Simulation summary

Calculations on an ordered monolayer of the sulfonic acid C6H6O3S (R-SO3H → RSO3* + ½ H2, R = phenyl) on bare Rh(111) surface with rev-vdW-DF2 (remark: not checked against measurements; a small difference, which magnifies errors) yield a grafting energy per additional molecule between grafting densities of 3.22 and 4.02 nm⁻² (negative = favourable) of -2.0 eV and a grafting energy per additional molecule between grafting densities of 4.02 and 4.60 nm⁻² (negative = favourable) of -1.1 eV. Calculations on an ordered monolayer of the alkyne C8H6 (R-C≡CH → RCC* + ½ H2, R = phenyl) on bare Pt(111) with r2SCAN+rVV10 on rev-vdW-DF2 geometries (remark: not checked against measurements; a small difference, which magnifies errors) yield a grafting energy per additional molecule between grafting densities of 3.75 and 4.28 nm⁻² (negative = favourable) of -1.3 eV. With optB88-vdW on rev-vdW-DF2 geometries, we obtain for an ordered monolayer of the phosphonic acid C12H27O3P (R-PO(OH)2 → RPO3H* + ½ H2, R = dodecyl) on bare Ta(110) (remark: not checked against measurements; a small difference, which magnifies errors) a grafting energy per additional molecule between grafting densities of 3.72 and 4.35 nm⁻² (negative = favourable) of -4.3 eV and a grafting energy per additional molecule between grafting densities of 4.35 and 5.21 nm⁻² (negative = favourable) of -4.1 eV. With r2SCAN+rVV10 on rev-vdW-DF2 geometries, we obtain for an ordered monolayer of the carboxylic acid C7H6O2 (R-COOH → RCOO* + ½ H2, R = phenyl) on clean RuAl(110) surface (remark: not checked against measurements; r2SCAN+rVV10's magnetism here may be an artefact; a small difference, which magnifies errors; at one density or more, a carboxylate has bent over, and binds through its carbon too; at one density or more, a ring has leant over, and binds through its carbons) a grafting energy per additional molecule between grafting densities of 3.19 and 3.99 nm⁻² (negative = favourable) of -1.0 eV. Calculations on an ordered monolayer of the alkene C6H12 (C-H* + R-CH=CH2 → C-CH2CH2R*, R = butyl) on H-terminated diamond(111), with one H on each top C atom with rev-vdW-DF2 (remark: not checked against measurements; a small difference, which magnifies errors) yield a grafting energy per additional molecule between grafting densities of 3.65 and 4.56 nm⁻² (negative = favourable) of -0.9 eV and a grafting energy per additional molecule between grafting densities of 4.56 and 5.21 nm⁻² (negative = favourable) of -0.4 eV. Calculations on an ordered monolayer of the phosphonic acid C2H7O3P (R-PO(OH)2 → RPO3H* + ½ H2, R = ethyl) on bare Cu(100) surface with rev-vdW-DF2 (remark: not checked against measurements; a small difference, which magnifies errors) yield a grafting energy per additional molecule between grafting densities of 3.94 and 4.51 nm⁻² (negative = favourable) of -2.3 eV. Calculations on an ordered monolayer of the alcohol C12H26O (R-OH → RO* + ½ H2, R = dodecyl) on clean NiAl(110) surface with optB88-vdW on rev-vdW-DF2 geometries (remark: not checked against measurements; a small difference, which magnifies errors) yield a grafting energy per additional molecule between grafting densities of 3.46 and 4.33 nm⁻² (negative = favourable) of -3.0 eV. With r2SCAN+rVV10 on rev-vdW-DF2 geometries, we obtain for an ordered monolayer of the thiol C7H8S (R-SH → RS* + H*, R = benzyl, H* on a surface anion) on clean (101) facet of anatase-phase TiO2 (remark: not checked against measurements; a small difference, which magnifies errors; at one density or more, protons moved, so the layer isn't quite the equation's product) a grafting energy per additional molecule between grafting densities of 2.58 and 3.45 nm⁻² (negative = favourable) of -1.2 eV and a grafting energy per additional molecule between grafting densities of 3.45 and 5.17 nm⁻² (negative = favourable) of -0.7 eV.